Simulation summary

An O atom (bonded to 3 In and 1 Zn; 3.55 Å from the defect) at an O vacancy holding two H (charge +2; as one H on metal and a hydroxyl; the missing O was bonded to 2 In and 2 Zn; nearest metals Zn at 1.7 Å, Zn at 1.9 Å, In at 2.9 Å, In at 3.4 Å and Ga at 3.5 Å) in amorphous InGaZnO₄ generated with a cooling rate of 270 K/ps was studied in LAK on r2SCAN geometries (remark: such values missed their lab check; a learned potential made the glass; includes a lasting rearrangement of the glass), where its ¹⁷O quadrupole coupling constant (C_Q) equals 3.15 MHz. Within HSE06 on r2SCAN geometries, an O atom (bonded to 3 Ga; to 1 In and 3 Ga without the defect; 3.00 Å from the defect) at an O vacancy holding one H (charge -1; as H on metal; the missing O was bonded to 3 Ga; nearest metals Ga at 1.8 Å, Ga at 1.9 Å, Ga at 2.2 Å, Ga at 3.3 Å and Ga at 3.9 Å) in amorphous InGaO_x (In/Ga = 1/5) (remark: such values missed their lab check; a learned potential made the glass; metals trap two of the electrons, and in HSE06 such forms are almost never as stable as charge +1) is found to have a ¹⁷O quadrupole coupling constant (C_Q) of -2.87 MHz. An O atom (bonded to 1 In and 2 Ga; 2.86 Å from the defect) at an O vacancy holding one H (charge +1; as H on metal; the missing O was bonded to 1 In, 1 Ga and 2 Zn; nearest metals Zn at 2.0 Å, Zn at 2.0 Å, In at 2.5 Å, Ga at 2.9 Å and Ga at 3.2 Å) in amorphous In-Ga-Zn-O (In:Ga:Zn = 3:1:2) was studied in HSE06 on r2SCAN geometries (remark: such values missed their lab check; a learned potential made the glass), where its ¹⁷O quadrupole coupling constant (C_Q) equals 5.17 MHz. An O atom (bonded to 2 Ga and 2 Zn; to 2 Ga and 1 Zn without the defect; 3.42 Å from the defect) at an O vacancy holding one H (charge +1; as H on metal; the missing O was bonded to 3 Ga; nearest metals Ga at 1.9 Å, Ga at 2.4 Å, Ga at 2.6 Å, Ga at 3.0 Å and Zn at 3.3 Å) in amorphous GaZnO_x (Ga/Zn = 2/1) was studied in r2SCAN (remark: such values missed their lab check; a learned potential made the glass; includes a lasting rearrangement of the glass), where its ¹⁷O quadrupole coupling constant (C_Q) equals 4.30 MHz and its electric field gradient asymmetry parameter equals 0.49.